DFT results

Compound & Space group & Case & Theory & Remark & Result \\
\hline
Co$_{3}$Cu$_{2}$Al$_{8}$ & Cmmm, No. 65 & iridium substitutional on cobalt (8-fold site), 1 in every 6 substituted & r2SCAN-L & - & density of electronic states g(E) within roughly 0.4 eV on either side of the Fermi level 0.363 states/eV per atom \\
Pt6Ge3Si & Amm2 & (010) surface, 3.5 Å film & HSE03 & - & calculated bandgap 0.35 eV \\
Zr$_{5}$TaZn$_{4}$ & P4/mmm, No. 123 & neutral vacancy on the zirconium sublattice (site 1 of 3), supercell size: 40 atoms & DFT-r2SCAN & - & density of electronic states g(E) within roughly 0.4 eV on either side of the Fermi level 0.839 states/eV per atom \\
Pd$_{5}$Si & Cmcm, No. 63 & neutral oxygen in an interstitial position, 36-atom supercell, Pd-rich conditions & mBEEF & doubtful: it includes the strain energy of another functional's geometry & formation energy E$_{f}$ 0.50 eV \\
K$_{2}$CN$_{2}$ & C2/m, No. 12 & (100) facet, 8.1 Å thick film & PET-MAD-S 1.6 (machine-learned potential) & - & E$_{surf}$ 0.54 J/m2 \\
MgCu$_{2}$GeTe$_{4}$ & I-42m, No. 121 & - & DFT-HSE06 & doubtful & calculated largest eigenvalue gap in the neighborhood of the Fermi level 1.012 eV \\
ordered Nb$_{2}$W$_{0.5}$Mo$_{2.5}$ & P4/mmm, No. 123 & (110) facet, 6.8 Å thick film & DFT-HSE06 & - & calculated bandgap 0.00 eV \\
KPbF$_{2}$Br & Cmcm, No. 63 & (100) facet, 8.9 Å thick film & DFT-HSE06 & - & calculated bandgap 5.00 eV \\
VCoGe & Pnma, No. 62 & (100) facet, 6.0 Å thick film & DFT-r2SCAN & - & vacuum work function 3.54 eV \\
Sr2Au3Bi & Fmmm & neutral Au vacancy (site 1 of 2), 36-atom cell, from the pure elements & PET-OMAD-S (machine-learned potential) & - & formation energy E$_{f}$ 0.84 eV \\
Mg$_{3}$SnSe$_{4}$ & I-42m, No. 121 & (100) facet, 6.1 Å thick film & MS0 & - & ionization potential (IP) 5.46 eV \\
Cs6OTe2 & P-3 & I substituting for Te, 1 in 6 & MVS & doubtful & total magnetization of the cell 0.977 Bohr magnetons \\
CoCu$_{2}$Al & C2/m, No. 12 & (010) facet, 6.7 Å thick film & r2SCAN+rVV10 & - & vacuum work function 4.29 eV \\
In$_{2}$BiSb & P-4m2, No. 115 & - & DFT (LDA) & - & calculated bandgap 0.00 eV \\
Mg2Pd3Zn4 & C2/m & (001) surface, 15.0 Å film & DFT-PBEsol & - & E$_{surf}$ 1.60 J/m2 \\
UIr$_{2}$Ge$_{2}$ & P4/nmm, No. 129 & (100) facet, 4.1 Å thick film & DFT-r2SCAN & not the ground state & magnetic moment 0.41 μB per atom \\
Ta$_{4}$CoSi & P4/mcc, No. 124 & - & DFT-PBEsol & - & frequency of the lowest Γ-point optical mode (negative values denote imaginary frequencies) 86.05 1/cm \\
PdAl$_{2}$ & Fm-3m, No. 225 & - & optB88-vdW & doubtful & density of electronic states g(E) within roughly 0.4 eV on either side of the Fermi level 0.345 states/eV per atom \\
InGa$_{2}$BAs$_{4}$ & R3m, No. 160 & (11-20) facet, 7.8 Å thick film & DFT-HSE06 & - & calculated smallest valence-to-conduction band gap at the same k-point 1.614 eV \\
Ti$_{3}$In & Pm-3m, No. 221 & (111) facet, 4.7 Å thick film & r2SCAN+SOC & - & vacuum work function 4.26 eV \\
TiNbSi & P31m, No. 157 & magnesium substitutional on titanium, 1 in every 9 substituted & DFT-r2SCAN & - & density of electronic states g(E) within roughly 0.4 eV on either side of the Fermi level 0.532 states/eV per atom \\
cubic Rb$_{3}$Bi & - & - & HISS+SOC & - & calculated smallest valence-to-conduction band gap at the same k-point 0.328 eV \\
Sc$_{3}$FeGa$_{3}$Sn$_{2}$ & P-62m, No. 189 & - & r2SCAN+rVV10 & - & density of electronic states g(E) within roughly 0.4 eV on either side of the Fermi level 0.346 states/eV per atom \\
V$_{2}$Pd & P4/nmm, No. 129 & (100) facet, 4.4 Å thick film & DFT-PBEsol & - & E$_{surf}$ 2.49 J/m2 \\
HfTe & P4/nmm, No. 129 & sheet, 1L nanosheet & MS0 & - & vacuum work function 3.40 eV \\
Ba3Cu4P4 & P-3m1 & - & BLYP & - & density of electronic states g(E) within roughly 0.4 eV on either side of the Fermi level 0.437 states/eV per atom \\
Sc2FePd & P4/mmm & - & DFT-r2SCAN & - & calculated bandgap 0.00 eV \\
Mg$_{4}$Pd$_{3}$Au & R-3m, No. 166 & neutral palladium on the gold site, supercell size: 32 atoms & DFT-PBEsol & - & density of electronic states g(E) within roughly 0.4 eV on either side of the Fermi level 0.356 states/eV per atom \\
Y$_{2}$Au$_{2}$Sn & P4$_{2}$/mnm, No. 136 & (100) facet, 11.7 Å thick film & DFT-r2SCAN & - & mean nearest-neighbour distance 2.937 Å; geometric slab thickness excluding atomic radii 10.18 Å; shortest nearest-neighbor distance 2.856 Å \\
Nb8V2Mo & - & (100) film, about 8 Å thick (on the ordered crystal's own axes) & DFT-PBEsol & - & vacuum work function 4.05 eV \\
Nb$_{3}$In & Pm-3n, No. 223 & tungsten substitutional on indium, 1 in every 8 substituted & DFT-PBEsol & - & density of electronic states g(E) within roughly 0.4 eV on either side of the Fermi level 1.152 states/eV per atom \\
ordered Mg$_{0.4}$Cd$_{0.6}$Se$_{0.4}$Te$_{0.6}$ & Imm2, No. 44 & neutral vacancy on the cadmium sublattice (site 1 of 3), supercell size: 30 atoms & DFT-HSE06 & - & calculated largest eigenvalue gap in the neighborhood of the Fermi level 1.292 eV; calculated E$_{gap}$ (HOMO-LUMO) 0.000 eV; total magnetization of the cell 2 Bohr magnetons; maximum spin magnetic moment on a single atom 0.354 Bohr magnetons \\